With PET-OMat-S (machine-learned potential), we obtain for Hf3PdCoAuAl3 in P-6, #174 a formation energy of -0.62 eV per atom.

Calculations on CdHg2Zn2Te5 in R3m with M06-HF yield a calculated smallest direct gap of 5.688 eV.